Simulation summary

formula; symmetry; case; functional; remark; conduction band minimum below the vacuum level [eV]; lab value
PtS2; P-3m1; sheet, 1 layer; DFT (LDA); -; 4.8; -
In2AlAsSb2; P3m1; (11-20) surface, 4.5 Å film; DFT (PBEsol); -; 3.6; -
Cu2O; Pn-3m; (111) surface, 7.5 Å film; DFT (PBE); -; 4.3; Cu2O (cuprite, Pn-3m): electron affinity = 3.1 eV (300 K, approximate)
W3S5Se; Cm; sheet, 1 layer; PBE+D3(BJ); doubtful; 3.5; -
(100)-oriented laurionite-type HPbOBr surface; -; 10.9 Å slab; HSE06@PBE; -; 3.5; -
(100)-oriented O3 Si1 Zn1 surface; C2/m; 19.9 Å slab; revPBE; -; 4.6; -
(112̄0)-oriented As1 Ga1 In1 Sb1 surface; P3m1; 4.3 Å slab; DFT (PBEsol); -; 3.8; -
(112̄0)-oriented Al1 In1 O3 surface; R3m; 9.7 Å slab; HSE06@PBE; -; 4.0; -
3R-WS₂; R3m; ultrathin sheet, 1L nanosheet; PBE+D3(BJ); -; 3.8; -
(101̄1)-oriented As2 Ca1 Zn2 surface; P3̄m1; 9.7 Å slab; PW91; -; 3.7; -
Al1 Bi1 S3; P3m1; ultrathin sheet, 2L; HSEsol; doubtful; 3.4; -
C; -; oxygen on a lattice site in a sheet, 1/32 substitution; DFT (PBEsol); -; 3.6; -
rutile SnO2; P42/mnm; (100) surface, 9.6 Å film; HSE06@PBE; -; 6.5; SnO2 (P42/mnm): electron affinity = 4.9 eV
(112̄0)-oriented C1 S1 Si1 Zn1 surface; R3m; 8.2 Å slab; DFT (PBEsol); -; 4.1; -
ZrO2; Pca21; (100) surface, 7.9 Å film; vdW-DF-cx; -; 3.6; ZrO2 (phase not stated): electron affinity = 2.5 eV
Bi2O2Te; I4/mmm; (101) surface, 11.4 Å film; r²SCAN+D4; -; 3.3; -
(001)-oriented B1 PbTe surface; -; 13.1 Å slab; DFT (r2SCAN); -; 3.4; PbTe (cubic, Fm-3m): electron affinity = 4.6 eV (298 K)
TiO2; Pnma; (001) surface, 18.0 Å film; DFT (PBEsol); -; 4.0; TiO2 (rutile, P42/mnm): electron affinity = 4 eV (single crystal, derived from Au barrier height, assuming effective mass 9 m0, Au Schottky barrier)
Zr3TeS5; -; sheet; DFT (PBE); -; 5.1; -
(110)-oriented tetragonal SiS₂ surface; I4̄2d; 10.0 Å slab; HSE06@PBE; -; 3.9; -
(101̄0)-oriented wurtzite GaP surface; -; 13.3 Å slab; PBE0@PBE; -; 3.3; GaP (zincblende, F-43m): electron affinity = 3.65 eV (300 K)
(112̄0)-oriented As1 Ga3 P1 Sb1 surface; P3m1; 4.1 Å slab; DFT (PBE); -; 3.5; -
3R-MoS₂; R3m; ultrathin sheet, 1L nanosheet; HSE06@PBE; -; 3.9; MoS2 (P63/mmc): electron affinity = 4 eV
(100)-oriented Hf1 O6 Sr2 Ti1 surface; I4/m; 11.3 Å slab; DFT (PBE); -; 3.1; -